Simulation summary

Q: What does PBE give for SnNiO3 (space group R-3)?
A: The mean electron effective mass is 0.24 m_e.